First-principles data

- CuGaV2 (space group No. 11), (010) surface plane, 4.7 Å thick film: r²SCAN electronic density of states near the Fermi level (within about 0.2 eV) 0.675 states/eV per atom
- Al2PdZr2 (space group No. 127): r²SCAN unit-cell parameter a 6.492 Å, unit-cell parameter c 4.378 Å, density ρ 6.171 g/cm³, mean nearest-neighbour distance 2.626 Å, min. internuclear distance 2.505 Å